Calculated properties

With r²SCAN with HSE06's shift, we obtain for amorphous In54Ge26W20 oxide (remark: a learned potential made the glass) a computed Tauc band gap of 3.59 eV and a refractive index at 633 nm of 1.981.
Calculations on amorphous Ge50As13Sn6S31 with r²SCAN with HSE06's shift (remark: a learned potential made the glass; this method failed a lab check: Tauc gap, between like materials) yield a computed Tauc band gap of 0.491 eV.
With r²SCAN with HSE06's shift, we obtain for amorphous 54ZnO·26GeO$_{2}$·20WO$_{3}$ (remark: a learned potential made the glass) a computed Tauc band gap of 4.01 eV and a refractive index at 633 nm of 1.921.
Calculations on a-Si$_{0.79}$Al$_{0.13}$Y$_{0.08}$O$_{1.048}$N$_{0.564}$ with r²SCAN with HSE06's shift (remark: a learned potential made the glass) yield a computed Tauc band gap of 5.08 eV and a refractive index at 633 nm of 1.720.